Computed values

O* on strained Hf(0001) (ε = +1%) | BEEF-vdW (VASP) | oxygen adsorption energy (θ = 1/4 ML) -5.95 eV | differential adsorption energy of oxygen on going from 1/4 to 1/2 monolayer -5.81 eV | energy of adsorption of additional oxygen from 1/2 up to 1 monolayer coverage -5.30 eV | change in surface work function upon adsorption of 1/4 ML -0.13 eV | surface-normal vibrational wavenumber of O at 1/4 ML 424 cm⁻¹
germanium jump along Si(IV)-N-Si(IV) in amorphous SiO₂ model G (across bridge 21, a 130° Si-O-Si bridge with O replaced by N) | PET-MAD (a learned potential) | reaction energy of the hop -2.84 eV | diffusion barrier 0.354 eV
In for Si in plane 2 (site 4, with 4 Si as neighbours) at a contact of amorphous Ti0.33Si0.67 on Si, sample 3 | a tunnelling model on HSE06 + SOC | log10 of the specific contact resistance in Ω cm² -9.11
antimony impurity occupying silicon site 1 in plane 4, surrounded by 4 Si, at an amorphous Ti₀.₅₀Si₀.₅₀ contact on silicon (sample 14) | r2SCAN (VASP, relaxed, spin orbit: False) | impurity segregation energy from the bulk -0.338 eV | change in electron barrier height (ΔΦB,n) -0.437 eV | volume change on adding the dopant 9.13 Å^3
Ga hopping along Si³⁺-Si³⁺-O at a Si(001)/SiO2 interface, model B (entry 1: Si-Si 2.26 Å, Si-O-Si 123°) | HSE06 (VASP, on relaxed structures) | reaction energy of the hop 1.36 eV | diffusion barrier 1.37 eV
O jump along Si⁰→Si²⁺→O at the SiO₂/Si(001) interface (structure A, entry no. 30, r(Si–Si) = 2.39 Å, θ(Si–O–Si) = 141°) | PET-MAD (a learned potential) | reaction energy of the hop 5.34 eV | diffusion barrier 5.51 eV
P for Si in the film (site 2, with 5 Ti and 2 Si as neighbours) at a contact of amorphous Ti0.50Si0.50 on Si, sample 23 | r2SCAN (VASP, relaxed) | impurity segregation energy from the bulk -1.37 eV | change in electron barrier height (ΔΦB,n) 0.0567 eV | volume change on adding the dopant 0.626 Å^3
chemisorbed O on 1 ML Co/Fe(110) strained by +4% | BEEF-vdW (Quantum ESPRESSO) | oxygen adsorption energy (θ = 1/4 ML) -2.56 eV | differential adsorption energy of oxygen on going from 1/4 to 1/2 monolayer -1.89 eV | energy of adsorption of additional oxygen from 1/2 up to 1 monolayer coverage -1.32 eV | change in surface work function upon adsorption of 1/4 ML 0.68 eV | surface-normal vibrational wavenumber of O at 1/4 ML 415 cm⁻¹
a Σ3(112) grain boundary in Mo with S in hole 1 | PET-MAD (a learned potential) | E_seg per defect -1.23 eV | grain-boundary free volume 1.06 Å
As migration along the Si⁰-Si³⁺-O path at a rough Si(001)/SiO₂ interface (entry 1, Si-Si bond length 2.35 Å, Si-O-Si angle 115°) | PET-MAD (a learned potential) | defect formation energy E_form, taking the atom in crystalline silicon as the reference 2.03 eV | reaction energy of the hop 2.98 eV
N migration along the CH₂–Si⁴⁺–CH₂ path (each CH₂ replacing O) at the Si(110)/SiO₂ interface under -1.2% strain (model A, around site 42, Si–O–Si angles of 164° and 121°) | r2SCAN (VASP, on a learned potential's structure) | reaction energy of the hop 1.61 eV | diffusion barrier 3.88 eV
O hopping along Ge(for Si⁰)-Si²⁺-BH(for O) at a Si(001)/SiO2 interface, model A (entry 20: Si-Si 2.36 Å, Si-O-Si 139°) with charge +1 | PET-MAD (a learned potential) | reaction energy of the hop -1.50 eV | diffusion barrier 1.10 eV